Compound; Symmetry; System; Functional; Remark; Result
Li2NbBiO6; R-3; (11-20) surface, 7.8 Å film; HSE06@PBE; -; calculated E_gap 2.58 eV
SnGe6Si3; R3m; neutral Ge vacancy (site 4 of 6), 30-atom cell; DFT (PBE); doubtful: it relaxed to a cell whose proportions differ from the given one's by over 8%; electronic DOS in a window of about ±0.4 eV centered on the Fermi energy 0.210 states/eV per atom
Mg4ZnCdO6; C2/m, monoclinic; -; SevenNet-0 (machine-learned potential); -; compression modulus 148 GPa
MnFeNi2; I-4m2, tetragonal; (100) face, d_slab = 3.6 Å; PET-OMat-S (machine-learned potential); -; surface energy σ 2.15 J m⁻²
Bi2Te3-type indium sesquitelluride; R-3m, rhombohedral; -; DFT (PBE); -; electronic DOS in a window of about ±0.2 eV centered on the Fermi energy 0.271 states/eV per atom
MnVC2; P-6m2, hexagonal; (11-20) face, d_slab = 5.4 Å; DFT (PBEsol); doubtful; surface energy σ 3.41 J m⁻²
ordered WS1.25Te0.75; Cm, monoclinic; Ta_{W} (next to 5 S and 1 Te), 1-in-8 replacement; rev-vdW-DF2; doubtful: it includes the strain energy of another functional's geometry; substitution energy -1.10 eV
Ca3CdO4; P4/mmm, tetragonal; (110) face, d_slab = 7.1 Å; DFT (r2SCAN); -; electron affinity 1.91 eV
ordered Cd0.5Zn0.5Se; P3m1, trigonal; (11-20) face, d_slab = 4.1 Å; DFT (LDA); -; VBM depth below vacuum 6.16 eV
CdSn5O6; Pmm2, orthorhombic; Bi_{Sn} (site 2 of 3), 1-in-10 replacement; DFT (PBE); -; electronic DOS in a window of about ±0.4 eV centered on the Fermi energy 0.126 states/eV per atom
Ti2Pd3; Cmcm, orthorhombic; (001) face, d_slab = 9.1 Å; MACE-MPA-0 (machine-learned potential); -; surface energy σ 1.43 J m⁻²
CdZnSSe; P3m1, trigonal; -; DFT (PBE); -; atomic volume 24.8 Å3/atom